Simulation summary

With r2SCAN, we obtain for hexagonal Ti$_3$SiC$_2$ (space group #194) a 1/α at 30.4 nm (TDDFT) of 13.6 nm, a 1/α at 58.4 nm (TDDFT) of 11.1 nm, a reflectivity at 30.4 nm (TDDFT) of 0.78 % and a reflectivity at 58.4 nm (TDDFT) of 15.2 %. With LDA, we obtain for Al3BS6 (space group C2) a 1/α at 30.4 nm (TDDFT) of 285.4 nm, a 1/α at 58.4 nm (TDDFT) of 18.6 nm, a reflectivity at 30.4 nm (TDDFT) of 0.26 %, a reflectivity at 58.4 nm (TDDFT) of 11.3 % and a ratio of the absorption depth at 30.4 nm to that at 58.4 nm of 15.3. Calculations on Li2S (space group P42/mnm) with LDA yield a 1/α at 30.4 nm (TDDFT) of 824.4 nm, a 1/α at 58.4 nm (TDDFT) of 31.8 nm, a reflectivity at 30.4 nm (TDDFT) of 0.06 %, a reflectivity at 58.4 nm (TDDFT) of 3.5 % and a ratio of the absorption depth at 30.4 nm to that at 58.4 nm of 25.9. With r2SCAN, we obtain for CoS2 (space group Pa-3) a 1/α at 30.4 nm (TDDFT) of 48.6 nm, a 1/α at 58.4 nm (TDDFT) of 7.5 nm, a reflectivity at 30.4 nm (TDDFT) of 0.54 %, a reflectivity at 58.4 nm (TDDFT) of 32.1 % and a ratio of the absorption depth at 30.4 nm to that at 58.4 nm of 6.5. Calculations on AlAs with LDA yield a 1/α at 30.4 nm (TDDFT) of 167.5 nm, a 1/α at 58.4 nm (TDDFT) of 68.2 nm, a reflectivity at 30.4 nm (TDDFT) of 0.09 %, a reflectivity at 58.4 nm (TDDFT) of 3.2 % and a ratio of the absorption depth at 30.4 nm to that at 58.4 nm of 2.5. With LDA, we obtain for hexagonal U$_2$Hf (space group #191) a 1/α at 30.4 nm (TDDFT) of 8.8 nm, a 1/α at 58.4 nm (TDDFT) of 8.2 nm, a reflectivity at 30.4 nm (TDDFT) of 3.42 % and a reflectivity at 58.4 nm (TDDFT) of 10.0 %. With LDA, we obtain for tetragonal Li$_2$SrSiS$_4$ (space group #121) a 1/α at 30.4 nm (TDDFT) of 87.2 nm, a 1/α at 58.4 nm (TDDFT) of 16.9 nm, a reflectivity at 30.4 nm (TDDFT) of 0.32 %, a reflectivity at 58.4 nm (TDDFT) of 5.2 % and a ratio of the absorption depth at 30.4 nm to that at 58.4 nm of 5.2. Calculations on orthorhombic Tc$_2$Rh (space group #63) with LDA yield a 1/α at 30.4 nm (TDDFT) of 11.9 nm, a 1/α at 58.4 nm (TDDFT) of 4.2 nm, a reflectivity at 30.4 nm (TDDFT) of 1.01 % and a reflectivity at 58.4 nm (TDDFT) of 33.9 %. Calculations on rhombohedral BeB$_2$C (space group #166) with LDA yield a 1/α at 30.4 nm (TDDFT) of 47.2 nm, a 1/α at 58.4 nm (TDDFT) of 9.1 nm, a reflectivity at 30.4 nm (TDDFT) of 0.82 % and a reflectivity at 58.4 nm (TDDFT) of 21.5 %. Calculations on RhPt (space group P4/mmm) with r2SCAN yield a 1/α at 30.4 nm (TDDFT) of 10.4 nm, a 1/α at 58.4 nm (TDDFT) of 3.7 nm, a reflectivity at 30.4 nm (TDDFT) of 2.67 % and a reflectivity at 58.4 nm (TDDFT) of 26.9 %. Calculations on Li2PbS4Si (space group I-42m, tetragonal) with r2SCAN yield a 1/α at 30.4 nm (TDDFT) of 62.0 nm, a 1/α at 58.4 nm (TDDFT) of 16.1 nm, a reflectivity at 30.4 nm (TDDFT) of 0.15 %, a reflectivity at 58.4 nm (TDDFT) of 7.4 % and a ratio of the absorption depth at 30.4 nm to that at 58.4 nm of 3.8. Calculations on orthorhombic Pt$_2$B (space group #58) with LDA yield a 1/α at 30.4 nm (TDDFT) of 10.5 nm, a 1/α at 58.4 nm (TDDFT) of 5.6 nm, a reflectivity at 30.4 nm (TDDFT) of 2.73 % and a reflectivity at 58.4 nm (TDDFT) of 20.6 %. Calculations on cubic Cs$_2$GeCl$_6$ (space group #225) with LDA yield a 1/α at 30.4 nm (TDDFT) of 150.2 nm, a 1/α at 58.4 nm (TDDFT) of 10.5 nm, a reflectivity at 30.4 nm (TDDFT) of 0.38 %, a reflectivity at 58.4 nm (TDDFT) of 12.6 % and a ratio of the absorption depth at 30.4 nm to that at 58.4 nm of 14.4. With LDA, we obtain for tetragonal NpCl$_4$ (space group #141) a 1/α at 30.4 nm (TDDFT) of 48.9 nm, a 1/α at 58.4 nm (TDDFT) of 9.1 nm, a reflectivity at 30.4 nm (TDDFT) of 0.59 %, a reflectivity at 58.4 nm (TDDFT) of 10.5 % and a ratio of the absorption depth at 30.4 nm to that at 58.4 nm of 5.4. Calculations on wurtzite LiCl with r2SCAN yield a 1/α at 30.4 nm (TDDFT) of 498.6 nm, a 1/α at 58.4 nm (TDDFT) of 15.2 nm, a reflectivity at 30.4 nm (TDDFT) of 0.18 %, a reflectivity at 58.4 nm (TDDFT) of 5.9 % and a ratio of the absorption depth at 30.4 nm to that at 58.4 nm of 32.8. With r2SCAN, we obtain for LiAlS2 (space group Pna21) a 1/α at 30.4 nm (TDDFT) of 487.1 nm, a 1/α at 58.4 nm (TDDFT) of 29.1 nm, a reflectivity at 30.4 nm (TDDFT) of 0.16 %, a reflectivity at 58.4 nm (TDDFT) of 6.4 % and a ratio of the absorption depth at 30.4 nm to that at 58.4 nm of 16.7. Calculations on tetragonal RaMgCl$_4$ (space group #88) with LDA yield a 1/α at 30.4 nm (TDDFT) of 250.5 nm, a 1/α at 58.4 nm (TDDFT) of 10.7 nm, a reflectivity at 30.4 nm (TDDFT) of 0.24 %, a reflectivity at 58.4 nm (TDDFT) of 9.9 % and a ratio of the absorption depth at 30.4 nm to that at 58.4 nm of 23.5. With LDA, we obtain for hexagonal TcRu$_2$RhB$_6$ (space group #187) a 1/α at 30.4 nm (TDDFT) of 20.7 nm, a 1/α at 58.4 nm (TDDFT) of 5.3 nm, a reflectivity at 30.4 nm (TDDFT) of 1.06 % and a reflectivity at 58.4 nm (TDDFT) of 35.1 %. With LDA, we obtain for monoclinic RaBe$_2$Cl$_6$ (space group #5) a 1/α at 30.4 nm (TDDFT) of 191.3 nm, a 1/α at 58.4 nm (TDDFT) of 8.8 nm, a reflectivity at 30.4 nm (TDDFT) of 0.40 %, a reflectivity at 58.4 nm (TDDFT) of 15.1 % and a ratio of the absorption depth at 30.4 nm to that at 58.4 nm of 21.7. Calculations on OsIr4PtBe4 (space group P4/mmm) with r2SCAN yield a 1/α at 30.4 nm (TDDFT) of 16.7 nm, a 1/α at 58.4 nm (TDDFT) of 4.9 nm, a reflectivity at 30.4 nm (TDDFT) of 1.91 % and a reflectivity at 58.4 nm (TDDFT) of 30.7 %. Calculations on OsB (space group I41md) with LDA yield a 1/α at 30.4 nm (TDDFT) of 22.3 nm, a 1/α at 58.4 nm (TDDFT) of 4.4 nm, a reflectivity at 30.4 nm (TDDFT) of 1.69 % and a reflectivity at 58.4 nm (TDDFT) of 41.7 %. With LDA, we obtain for tetragonal CsBaH$_3$ (space group #127) a 1/α at 30.4 nm (TDDFT) of 110.1 nm, a 1/α at 58.4 nm (TDDFT) of 15.1 nm, a reflectivity at 30.4 nm (TDDFT) of 0.28 %, a reflectivity at 58.4 nm (TDDFT) of 4.0 % and a ratio of the absorption depth at 30.4 nm to that at 58.4 nm of 7.3. With r2SCAN, we obtain for tetragonal Tc$_5$Si$_3$ (space group #140) a 1/α at 30.4 nm (TDDFT) of 23.4 nm, a 1/α at 58.4 nm (TDDFT) of 6.7 nm, a reflectivity at 30.4 nm (TDDFT) of 0.27 % and a reflectivity at 58.4 nm (TDDFT) of 37.6 %. Calculations on hexagonal RePtB (space group #187) with LDA yield a 1/α at 30.4 nm (TDDFT) of 16.3 nm, a 1/α at 58.4 nm (TDDFT) of 4.4 nm, a reflectivity at 30.4 nm (TDDFT) of 1.14 % and a reflectivity at 58.4 nm (TDDFT) of 36.0 %. Calculations on tetragonal BaHI (space group #129) with LDA yield a 1/α at 30.4 nm (TDDFT) of 114.9 nm, a 1/α at 58.4 nm (TDDFT) of 10.8 nm, a reflectivity at 30.4 nm (TDDFT) of 0.26 %, a reflectivity at 58.4 nm (TDDFT) of 7.8 % and a ratio of the absorption depth at 30.4 nm to that at 58.4 nm of 10.6.